Simulation summary

Task: estimate the RPBE ΔSCF on r²SCAN+rVV10 geometries result for a C atom (in C3H9Si; bonded to 3 H and Si, and to Ru of the surface; one of 2 alike) of reacted SiHMe3 (split into C3H9Si (on Ru) and H (on Ru)) on bare Ru(0001) (coverage 0.99 per nm²) (remark: not checked against measurements; other products may be lower).
Answer: core-level C 1s binding-energy shift (relative to C bonded to 3 H and Si in gaseous SiHMe3, after adding the adsorbate-free surface's work function) -1.39 eV